Within r²SCAN, Fe2CoNi in No. 123 ((001) biaxial strain, ε∥ = +1%, ε⊥ = 0) is found to have a net moment of 2.22 μB/atom.
Within PBE+U, Mn2AgO4 in Fd-3m is found to have a net moment of 1.00 μB/atom.
Mn3AgN in P-4m2 (+2% biaxial strain in the (001) plane, other dimensions held) was studied in PBEsol, where its net moment equals 0.00 μB/atom.
WReS4 in No. 187 was studied in PBEsol, where its net moment equals 0.00 μB/atom.
Within RPBE, WVO4 in No. 65 is found to have a net moment of 0.37 μB/atom.
Within MS2, potassium trifluorocobaltate(II) in No. 123 is found to have a net moment of 0.00 μB/atom.
Within r²SCAN, Mn2SO4F2 in No. 15 is found to have a net moment of 0.00 μB/atom.
Fe3Co in Pmm2 (on the lattice of Ru3Co) was studied in PBEsol, where its net moment equals 2.40 μB/atom. As measured, unstrained Fe3Co (phase not stated) has a saturation moment per atom of 2.5 μB (approximate peak value of Fe-Co alloys near this composition).
dicalcium ruthenate in No. 64 (+1% (001) biaxial strain) was studied in r²SCAN, where its net moment equals 0.29 μB/atom.
Within r²SCAN, MoCrSi2 in P21 (remark: doubtful) is found to have a net moment of 0.43 μB/atom.
Ta2CrC3 in Immm (+1% biaxial strain in the (001) plane) was studied in PBEsol, where its net moment equals 0.34 μB/atom.
La7Fe4Ni12 in No. 121 was studied in PBE, where its net moment equals 0.40 μB/atom.
Co in Fm-3m was studied in PBE, where its net moment equals 1.61 μB/atom. In experiments on Co (Fm-3m), the saturation moment per atom is 1.74 μB (fcc, saturation magnetization).
Within PBEsol, CaTaFe4 in No. 216 is found to have a net moment of 0.96 μB/atom.
A sheet of cobaltous bromide (-1.5% in-plane biaxial strain) was studied in PBE, where its net moment equals 1.00 μB/atom.
Within PBE, La2RuAlO6 in No. 225 is found to have a net moment of 0.09 μB/atom.